Simulation summary

- amorphous-phase InGaZnO4, In atom (bonded to 5 O; to 6 O without the defect; 2.48 Å from the defect) at an O vacancy holding one H (charge -1; as H on metal; the missing O was bonded to 1 In, 2 Ga and 1 Zn; nearest metals Zn at 1.8 Å, Ga at 2.2 Å, Ga at 2.4 Å, In at 2.5 Å and Ga at 2.9 Å): DFT (r2SCAN) (remark: not checked against measurements; a learned potential made the glass; it may ionize in a larger cell; metals trap two of the electrons, and in HSE06 such forms are almost never as stable as charge +1; includes a lasting rearrangement of the glass; without the cell's charged background, about 0.2 eV higher per unit of positive charge; with the core hole its sign may differ) initial-state contribution to the In 1s binding energy shift from the average over In atoms in the defect-free film 0.16 eV, defect-induced initial-state shift in the In 1s binding energy of the same atom 0.41 eV